First-principles data

formula & symmetry & case & functional & remark & result \\
\hline
Li2AuIn & F-43m & averaged over orientations, single crystal with fully diffuse surfaces & r2SCAN + a Boltzmann size-effect model & not checked against measurements; its bulk resistivity comes from a calculation that missed its lab check & 295 K resistivity of a 5 nm-thick film 18.0 μΩ·cm; 295 K resistivity of a 10 nm-thick film 13.6 μΩ·cm; 295 K resistivity of a 20 nm-thick film 11.2 μΩ·cm; 295 K resistivity of a 50 nm-thick film 9.76 μΩ·cm \\
tetragonal ditantalum silicide & I4/mcm & (100) top surface, current along [001], single crystal with fully diffuse surfaces & r2SCAN + a Boltzmann size-effect model & not checked against measurements; its bulk resistivity comes from a calculation that missed its lab check & 295 K resistivity of a 5 nm-thick film 37.7 μΩ·cm; 295 K resistivity of a 10 nm-thick film 32.9 μΩ·cm; 295 K resistivity of a 20 nm-thick film 30.3 μΩ·cm \\
hexagonal NbRh$_{3}$ & P6$_{3}$/mmc & (0001) top surface, current in that plane and perpendicular to [11-20], single crystal with fully diffuse surfaces & r2SCAN + a Boltzmann size-effect model & not checked against measurements; its bulk resistivity comes from a calculation that missed its lab check & 295 K resistivity of a 5 nm-thick film 18.6 μΩ·cm; 295 K resistivity of a 10 nm-thick film 15.2 μΩ·cm; 295 K resistivity of a 20 nm-thick film 13.3 μΩ·cm \\
hexagonal SrAu$_{5}$ & P6/mmm & averaged over orientations, single crystal with fully diffuse surfaces & r2SCAN + a Boltzmann size-effect model & not checked against measurements; its bulk resistivity comes from a calculation that missed its lab check & 295 K resistivity of a 5 nm-thick film 32.8 μΩ·cm; 295 K resistivity of a 10 nm-thick film 25.4 μΩ·cm; 295 K resistivity of a 20 nm-thick film 21.5 μΩ·cm; 295 K resistivity of a 50 nm-thick film 19.3 μΩ·cm \\
tetragonal Pt$_{5}$AgSi & P4/mmm & (001) top surface, current in that plane and perpendicular to [100], single crystal with fully diffuse surfaces & r2SCAN + a Boltzmann size-effect model & not checked against measurements; its bulk resistivity comes from a calculation that missed its lab check & 295 K resistivity of a 5 nm-thick film 19.3 μΩ·cm; 295 K resistivity of a 10 nm-thick film 16.0 μΩ·cm; 295 K resistivity of a 20 nm-thick film 14.1 μΩ·cm \\
L10 CuAu & P4/mmm & (110) top surface, current along [001], single crystal with fully diffuse surfaces & RPBE + a Boltzmann size-effect model & not checked against measurements; its bulk resistivity comes from a calculation that missed its lab check; the lattice has imaginary phonons at 295 K in one or more functionals & 295 K resistivity of a 5 nm-thick film 9.54 μΩ·cm; 295 K resistivity of a 10 nm-thick film 7.05 μΩ·cm; 295 K resistivity of a 20 nm-thick film 5.50 μΩ·cm \\
orthorhombic V$_{2}$B$_{3}$ & Cmcm & (101) top surface, current along [10-1], single crystal with fully diffuse surfaces & r2SCAN + a Boltzmann size-effect model & not checked against measurements; its bulk resistivity comes from a calculation that missed its lab check & 295 K resistivity of a 5 nm-thick film 18.5 μΩ·cm; 295 K resistivity of a 10 nm-thick film 15.1 μΩ·cm; 295 K resistivity of a 20 nm-thick film 13.3 μΩ·cm \\
ε-NiIn & - & (11-20) top surface, current in that plane and perpendicular to [0001], single crystal with fully diffuse surfaces & r2SCAN + a Boltzmann size-effect model & not checked against measurements; its bulk resistivity comes from a calculation that missed its lab check & 295 K resistivity of a 5 nm-thick film 45.4 μΩ·cm; 295 K resistivity of a 10 nm-thick film 34.7 μΩ·cm; 295 K resistivity of a 20 nm-thick film 28.7 μΩ·cm \\
C49 zirconium disilicide & - & (001) top surface, current along [100], single crystal with fully diffuse surfaces & r2SCAN + a Boltzmann size-effect model & not checked against measurements; its bulk resistivity comes from a calculation that missed its lab check & 295 K resistivity of a 5 nm-thick film 42.4 μΩ·cm; 295 K resistivity of a 10 nm-thick film 29.5 μΩ·cm; 295 K resistivity of a 20 nm-thick film 22.0 μΩ·cm \\
W5Si3 & I4/mcm & (111) top surface, current along [10-1], single crystal with fully diffuse surfaces & r2SCAN + a Boltzmann size-effect model & not checked against measurements; its bulk resistivity comes from a calculation that missed its lab check & 295 K resistivity of a 5 nm-thick film 63.0 μΩ·cm; 295 K resistivity of a 10 nm-thick film 54.5 μΩ·cm; 295 K resistivity of a 20 nm-thick film 50.4 μΩ·cm \\
trigonal Cu$_{2}$Al$_{3}$ & P$\bar{3}$m1 & (10-11) top surface, current in that plane and perpendicular to [-12-10], single crystal with fully diffuse surfaces & r2SCAN + a Boltzmann size-effect model & not checked against measurements; its bulk resistivity comes from a calculation that missed its lab check & 295 K resistivity of a 5 nm-thick film 23.4 μΩ·cm; 295 K resistivity of a 10 nm-thick film 15.4 μΩ·cm; 295 K resistivity of a 20 nm-thick film 11.1 μΩ·cm \\
211 MAX phase Ta$_{2}$AlC & - & (10-10) top surface, current along [-12-10], single crystal with fully diffuse surfaces & r2SCAN + a Boltzmann size-effect model & not checked against measurements; its bulk resistivity comes from a calculation that missed its lab check & 295 K resistivity of a 5 nm-thick film 17.6 μΩ·cm; 295 K resistivity of a 10 nm-thick film 14.1 μΩ·cm; 295 K resistivity of a 20 nm-thick film 12.0 μΩ·cm \\
hexagonal CaPd$_{5}$ & P6/mmm & averaged over orientations, single crystal with fully diffuse surfaces & PBEsol + a Boltzmann size-effect model & not checked against measurements; its bulk resistivity comes from a calculation that missed its lab check & 295 K resistivity of a 5 nm-thick film 28.0 μΩ·cm; 295 K resistivity of a 10 nm-thick film 22.7 μΩ·cm; 295 K resistivity of a 20 nm-thick film 20.0 μΩ·cm; 295 K resistivity of a 50 nm-thick film 18.4 μΩ·cm \\
rhombohedral Ca$_{2}$Pd$_{3}$Ge & R$\bar{3}$m & (11-20) top surface, current along [1-10-1], single crystal with fully diffuse surfaces & r2SCAN + a Boltzmann size-effect model & not checked against measurements; its bulk resistivity comes from a calculation that missed its lab check & 295 K resistivity of a 5 nm-thick film 25.1 μΩ·cm; 295 K resistivity of a 10 nm-thick film 19.1 μΩ·cm; 295 K resistivity of a 20 nm-thick film 15.7 μΩ·cm \\
Cu3Au-type HfIr$_{3}$ & - & (001) top surface, current in that plane and perpendicular to [100], single crystal with fully diffuse surfaces & r2SCAN + a Boltzmann size-effect model & not checked against measurements; its bulk resistivity comes from a calculation that missed its lab check & 295 K resistivity of a 5 nm-thick film 19.8 μΩ·cm; 295 K resistivity of a 10 nm-thick film 15.3 μΩ·cm; 295 K resistivity of a 20 nm-thick film 12.9 μΩ·cm \\
Ti2AlN & P63/mmc & (10-10) top surface, current along [-12-10], single crystal with fully diffuse surfaces & r2SCAN + a Boltzmann size-effect model & not checked against measurements; its bulk resistivity comes from a calculation that missed its lab check & 295 K resistivity of a 5 nm-thick film 28.8 μΩ·cm; 295 K resistivity of a 10 nm-thick film 22.5 μΩ·cm; 295 K resistivity of a 20 nm-thick film 19.0 μΩ·cm \\
tetragonal CaCo$_{2}$Si$_{2}$ & I4/mmm & averaged over orientations, single crystal with fully diffuse surfaces & RPBE + a Boltzmann size-effect model & not checked against measurements; its bulk resistivity comes from a calculation that missed its lab check & 295 K resistivity of a 5 nm-thick film 28.3 μΩ·cm; 295 K resistivity of a 10 nm-thick film 21.0 μΩ·cm; 295 K resistivity of a 20 nm-thick film 17.0 μΩ·cm; 295 K resistivity of a 50 nm-thick film 14.6 μΩ·cm \\
half-Heusler MgCuSn & - & averaged over orientations, single crystal with fully diffuse surfaces & r2SCAN + a Boltzmann size-effect model & not checked against measurements; its bulk resistivity comes from a calculation that missed its lab check & 295 K resistivity of a 5 nm-thick film 15.3 μΩ·cm; 295 K resistivity of a 10 nm-thick film 10.8 μΩ·cm; 295 K resistivity of a 20 nm-thick film 8.32 μΩ·cm; 295 K resistivity of a 50 nm-thick film 6.73 μΩ·cm \\
orthorhombic NbPd$_{2}$ & Immm & (110) top surface, current along [1-10], single crystal with fully diffuse surfaces & r2SCAN + a Boltzmann size-effect model & not checked against measurements; its bulk resistivity comes from a calculation that missed its lab check & 295 K resistivity of a 5 nm-thick film 18.5 μΩ·cm; 295 K resistivity of a 10 nm-thick film 14.4 μΩ·cm; 295 K resistivity of a 20 nm-thick film 12.3 μΩ·cm \\
hexagonal HfRuP & P$\bar{6}$2m & (11-20) top surface, current in that plane and perpendicular to [0001], single crystal with fully diffuse surfaces & PBEsol + a Boltzmann size-effect model & not checked against measurements; its bulk resistivity comes from a calculation that missed its lab check; the lattice has imaginary phonons at 295 K in one or more functionals; the mean free path is too short for Boltzmann transport to be reliable & 295 K resistivity of a 5 nm-thick film 451 μΩ·cm; 295 K resistivity of a 10 nm-thick film 437 μΩ·cm; 295 K resistivity of a 20 nm-thick film 430 μΩ·cm \\
phi-AgIn$_{2}$ & I4/mcm & (110) top surface, current in that plane and perpendicular to [1-11], single crystal with fully diffuse surfaces & r2SCAN + a Boltzmann size-effect model & not checked against measurements; its bulk resistivity comes from a calculation that missed its lab check & 295 K resistivity of a 5 nm-thick film 19.9 μΩ·cm; 295 K resistivity of a 10 nm-thick film 16.9 μΩ·cm; 295 K resistivity of a 20 nm-thick film 15.2 μΩ·cm \\
tetragonal iridium(IV) oxide & P4$_{2}$/mnm & (110) top surface, current along [001], single crystal with fully diffuse surfaces & r2SCAN + a Boltzmann size-effect model & not checked against measurements; its bulk resistivity comes from a calculation that missed its lab check & 295 K resistivity of a 5 nm-thick film 26.1 μΩ·cm; 295 K resistivity of a 10 nm-thick film 19.8 μΩ·cm; 295 K resistivity of a 20 nm-thick film 16.2 μΩ·cm \\
ScRuSi & Pnma & (100) top surface, current along [010], single crystal with fully diffuse surfaces & r2SCAN + a Boltzmann size-effect model & not checked against measurements; its bulk resistivity comes from a calculation that missed its lab check & 295 K resistivity of a 5 nm-thick film 51.3 μΩ·cm; 295 K resistivity of a 10 nm-thick film 47.9 μΩ·cm; 295 K resistivity of a 20 nm-thick film 46.4 μΩ·cm \\
Heusler MgNi$_{2}$In & - & averaged over orientations, single crystal with fully diffuse surfaces & r2SCAN with spin–orbit coupling + a Boltzmann size-effect model & not checked against measurements; its bulk resistivity comes from a calculation that missed its lab check & 295 K resistivity of a 5 nm-thick film 14.5 μΩ·cm; 295 K resistivity of a 10 nm-thick film 10.8 μΩ·cm; 295 K resistivity of a 20 nm-thick film 8.77 μΩ·cm; 295 K resistivity of a 50 nm-thick film 7.45 μΩ·cm \\
YNi2Si2 & I4/mmm & (100) top surface, current along [010], single crystal with fully diffuse surfaces & r2SCAN + a Boltzmann size-effect model & not checked against measurements; its bulk resistivity comes from a calculation that missed its lab check & 295 K resistivity of a 5 nm-thick film 34.5 μΩ·cm; 295 K resistivity of a 10 nm-thick film 27.5 μΩ·cm; 295 K resistivity of a 20 nm-thick film 24.0 μΩ·cm \\
cubic Pd$_{3}$In & Pm$\bar{3}$m & (001) top surface, current along [100], single crystal with fully diffuse surfaces & r2SCAN + a Boltzmann size-effect model & not checked against measurements; its bulk resistivity comes from a calculation that missed its lab check & 295 K resistivity of a 5 nm-thick film 21.9 μΩ·cm; 295 K resistivity of a 10 nm-thick film 16.1 μΩ·cm; 295 K resistivity of a 20 nm-thick film 12.9 μΩ·cm \\
orthorhombic Ca$_{2}$MgPd$_{2}$ & Immm & (001) top surface, current along [100], single crystal with fully diffuse surfaces & r2SCAN + a Boltzmann size-effect model & not checked against measurements; its bulk resistivity comes from a calculation that missed its lab check & 295 K resistivity of a 5 nm-thick film 11.9 μΩ·cm; 295 K resistivity of a 10 nm-thick film 9.16 μΩ·cm; 295 K resistivity of a 20 nm-thick film 7.67 μΩ·cm \\
filled Re3B-type V$_{3}$PN & - & averaged over orientations, single crystal with fully diffuse surfaces & PBEsol + a Boltzmann size-effect model & not checked against measurements; its bulk resistivity comes from a calculation that missed its lab check; the mean free path is too short for Boltzmann transport to be reliable & 295 K resistivity of a 5 nm-thick film 93.7 μΩ·cm; 295 K resistivity of a 10 nm-thick film 87.7 μΩ·cm; 295 K resistivity of a 20 nm-thick film 84.9 μΩ·cm; 295 K resistivity of a 50 nm-thick film 83.3 μΩ·cm \\
Au2Be & I4/mmm & (111) top surface, current in that plane and perpendicular to [1-10], single crystal with fully diffuse surfaces & r2SCAN + a Boltzmann size-effect model & not checked against measurements; its bulk resistivity comes from a calculation that missed its lab check & 295 K resistivity of a 5 nm-thick film 15.4 μΩ·cm; 295 K resistivity of a 10 nm-thick film 11.9 μΩ·cm; 295 K resistivity of a 20 nm-thick film 10.0 μΩ·cm \\
beta-molybdenum monoboride & - & (001) top surface, current along [100], single crystal with fully diffuse surfaces & r2SCAN + a Boltzmann size-effect model & not checked against measurements; its bulk resistivity comes from a calculation that missed its lab check & 295 K resistivity of a 5 nm-thick film 29.3 μΩ·cm; 295 K resistivity of a 10 nm-thick film 22.7 μΩ·cm; 295 K resistivity of a 20 nm-thick film 19.3 μΩ·cm \\
purple plague (AuAl2) & Fm-3m & (110) top surface, current in that plane and perpendicular to [1-10], single crystal with fully diffuse surfaces & r2SCAN + a Boltzmann size-effect model & not checked against measurements; its bulk resistivity comes from a calculation that missed its lab check & 295 K resistivity of a 5 nm-thick film 12.9 μΩ·cm; 295 K resistivity of a 10 nm-thick film 9.84 μΩ·cm; 295 K resistivity of a 20 nm-thick film 8.06 μΩ·cm \\
Cu3Ti-type Cu$_{3}$Sn & - & (100) top surface, current in that plane and perpendicular to [001], single crystal with fully diffuse surfaces, with the a axis shorter than b & r2SCAN + a Boltzmann size-effect model & not checked against measurements; its bulk resistivity comes from a calculation that missed its lab check & 295 K resistivity of a 5 nm-thick film 12.8 μΩ·cm; 295 K resistivity of a 10 nm-thick film 9.85 μΩ·cm; 295 K resistivity of a 20 nm-thick film 8.14 μΩ·cm \\